Calculated properties

When the third transition state in the aqueous cleavage of the Ga-As bond of Ga(OH)2(H2O)-AsH2 (a cluster model of GaAs) by HF (6 further explicit waters, etchant at 1 mol/L, a path on which the metal first binds the new group; at this point: Ga-As breaks) is calculated with B3LYP-D4/C-PCM, the Ga(central)–As(leaving) bond length is 3.041 Å and the magnitude of the unstable-mode frequency is 37 1/cm.